DFT results

ωB97M-V/SMD//B3LYP-D4 run on fourth transition state in the aqueous oxidation of the Cd-Te bond of Cd(OH)(H2O)2-TeH (a cluster model of CdTe) by Br2, 3 further explicit waters, etchant at 1 mol/L, multistep oxidation; at this point: Cd-Br forms and Cd-Te breaks (remark: the vibrations don't confirm a saddle) finished: IAO-derived charge of the cadmium center = 1.52 e, net atomic charge of the leaving Te from IAO population analysis = 0.30 e, forming-bond Cd–Br Wiberg index = 0.21